With DFT (r2SCAN), we obtain for Hf4CN3 (space group Pm-3m) a lattice parameter a of 4.542 angstrom. With DFT (PBEsol), we obtain for Zn on the Al site in In2GaAlO6 (space group P-6m2) (1 in 4) a lattice parameter a of 3.311 angstrom, a cell parameter along the c axis of 11.99 angstrom, a mean dopant–neighbour distance over the 5 closest atoms of 2.007 angstrom and a ΔV/V (per-atom volumes) of 1.138 %. With DFT (PBEsol), we obtain for TaNb2CN2 (space group Imm2) (under +1.5% of biaxial strain in the (001) plane (on the ordered crystal's own axes)) a lattice parameter a of 3.148 angstrom, a b lattice parameter of 4.445 angstrom and a cell parameter along the c axis of 9.339 angstrom. With DFT (PBEsol), we obtain for Ba on the Sr site in Sr2Sc2CAs2 (space group P-6m2) (1 in 8) a lattice parameter a of 4.010 angstrom, a cell parameter along the c axis of 12.57 angstrom, a mean dopant–neighbour distance over the 4 closest atoms of 3.051 angstrom and a ΔV/V (per-atom volumes) of 0.903 %. With DFT (PBE), we obtain for Al on the Si site in orthorhombic zinc silicon nitride (space group Pna2_1) (1 in 8) a lattice parameter a of 5.324 angstrom, a b lattice parameter of 6.330 angstrom, a cell parameter along the c axis of 5.080 angstrom, a mean dopant–neighbour distance over the 4 closest atoms of 1.870 angstrom and a ΔV/V (per-atom volumes) of 1.261 %. Calculations on Al on the Si site (site 1 of 2) in 4H-carborundum (space group P6_3mc) (1 in 16) with DFT (PBEsol) yield a lattice parameter a of 3.086 angstrom, a cell parameter along the c axis of 10.14 angstrom, a mean dopant–neighbour distance over the 4 closest atoms of 1.976 angstrom and a ΔV/V (per-atom volumes) of 0.992 %. Calculations on Sn substituting for Sb in K5CuSb2 (space group R-3m) (under +1.2% of biaxial strain in the (0001) plane (on the ordered crystal's own axes), 1 in 8) with DFT (PBEsol) yield a lattice parameter a of 5.961 angstrom, a cell parameter along the c axis of 27.94 angstrom, a mean distance between the dopant and the closest atom of 2.486 angstrom and a ΔV/V (per-atom volumes) of 0.525 %. With DFT (PBEsol), we obtain for ZnSe (zinc(II) selenide) a lattice parameter a of 5.638 angstrom, a D_calc of 5.350 g/cm³, a nearest-neighbor distance averaged over all atoms of 2.441 angstrom and an average distance between Zn and its 4 nearest neighbours of 2.441 angstrom. As measured, ZnSe (F-43m) has a = 5.66 Å (cF8) and a density of 5.3 g/cm³ (cubic). With DFT (PBEsol), we obtain for Ge on the P site (site 1 of 6) in TaNbP2 (space group Cm) (8.33% Ge) a lattice parameter a of 15.09 angstrom, a b lattice parameter of 3.317 angstrom, a cell parameter along the c axis of 10.03 angstrom, a mean dopant–neighbour distance over the 6 closest atoms of 2.579 angstrom and a ΔV/V (per-atom volumes) of 0.885 %. Calculations on V2NbC3 (space group P-3m1) with DFT (PBE) yield a lattice parameter a of 3.031 angstrom and a cell parameter along the c axis of 7.368 angstrom. With r2SCAN+D3(BJ), we obtain for TaW3S6Te2 (space group P3m1) a lattice parameter a of 3.271 angstrom and a cell parameter along the c axis of 25.74 angstrom. Calculations on a film with its surfaces parallel to the (110) planes of MnCoPtNi (about 8 Å thick (on the ordered crystal's own axes)) with DFT (PBEsol) yield a lattice parameter a of 4.451 angstrom, a b lattice parameter of 5.184 angstrom, a nearest-neighbor distance averaged over all atoms of 2.462 angstrom and a thickness between the outermost atoms of 6.671 angstrom.